{"formula": "a-SiO₂ (4.1 OH/nm²)", "case": "(2,4-dimethylpentadienyl)(ethylcyclopentadienyl)ruthenium adsorbed on a full inhibitor layer of trimethoxy(propyl)silane (bound by Si(nPr)(OMe)3 + H* → SiC5H13O2* + CH4O; 2.8 per nm²), cell footprint 1.45 nm²", "xc": "transition-state theory on optB88-vdW//r2SCAN+rVV10", "remark": "not checked against measurements; one patch of a glass that a learned potential made; the slab has a lower form; with estimated vibrations", "base-10 logarithm of the rate constant for desorption of the intact molecule in s⁻¹ at 150 °C": 9.8, "base-10 logarithm of the rate constant for desorption of the intact molecule in s⁻¹ at 250 °C": 11.5, "base-10 logarithm of the rate constant for desorption of the intact molecule in s⁻¹ at 350 °C": 12.7}